Computed values

Zr(i) in silicon-I (in the lowest-energy configuration along its migration path) was studied in PBEsol (remark: the same calculation in r2SCAN missed its lab check), where its isotropic principal value of the elastic dipole (positive if it expands the crystal) (charge +1, Fermi level at the valence band top) equals 8.2 eV.
Within r²SCAN, Ta(Si) in zinc blende SiGe (ordered alloy, lowest-energy configuration for each charge state) (remark: not checked against measurements) is found to have an isotropic principal value of the elastic dipole (positive if it expands the crystal) (charge -1, Fermi level at the valence band top) of 5.7 eV.
Mo(Ni) in fcc nickel was studied in PBEsol (remark: the same calculation in RPBE missed its lab check), where its isotropic principal value of the elastic dipole (positive if it expands the crystal) equals 6.1 eV.
Within r²SCAN, Sb(Au) in face-centered cubic gold (remark: the same calculation in PBEsol missed its lab check) is found to have an isotropic principal value of the elastic dipole (positive if it expands the crystal) of 6.8 eV.